Calculated properties

O vacancy near the amorphous HfO₂/amorphous Al₂O₃ interface (0.5 Å into the amorphous Al2O3 from interface 2, at a site bonded to 2 Al + 1 Hf) was studied in HSE06 (remark: one site in one model; a metastable level; this method missed its lab check), where its ε(+1/0) − E_VBM, a-HfO₂ equals 2.82 eV, its trap depth below the conduction band of amorphous HfO₂, +1/0 transition equals 2.73 eV, its ε(+1/0) − E_VBM, a-Al₂O₃ equals 2.60 eV and its trap depth below the conduction band of amorphous Al₂O₃, +1/0 transition equals 2.84 eV.